DFT results

| Compound | System | Method | Remark | ΔEB(Cl 2p) relative to Cl_O (q = +1) [eV] |
|---|---|---|---|---|
| baddeleyite (ZrO2) | Cl replacing O next to Ge replacing Zr (Cl_O–Ge_Zr), charge -1, on the O site with 3 Zr at 2.05 to 2.16 Å, atom: Cl with 4 Zr at 2.40 to 3.24 Å, 1 Ge at 2.49 Å and 6 O at 2.74 to 2.97 Å, part of the defect | HSE06 ΔSCF on r2SCAN geometries | such values missed their lab check, which had only other elements | -1.07 |